DFT results

[optB88-vdW//rev-vdW-DF2] CH2NH2 adsorbed on the Si-terminated TaSi2(10-12) surface (remark: the same calculation in rev-vdW-DF2 missed its lab check): reaction energy to form it from the gases CH4, NH3 and H2 = 0.05 eV
[optB88-vdW//rev-vdW-DF2] adsorbed CH2C(C)C(C)CHCHC on Ru(0001) (remark: the same calculation in rev-vdW-DF2 missed its lab check): formation energy (reference species: CH4(g), H2(g)) = 7.70 eV